DFT results

[ωB97X-D3(BJ)] reactant-side complex along the gas-phase abstraction path from GeCl2 + SiCl3 to GeCl + SiCl4, spin multiplicity 2: Ge-Cl distance (bond that the reaction breaks) = 2.15 Å, Ge-Cl Mayer bond order (bond that the reaction breaks) = 1.06, Si-Cl distance (bond that the reaction forms) = 3.63 Å, Si-Cl Mayer bond order (bond that the reaction forms) = 0.05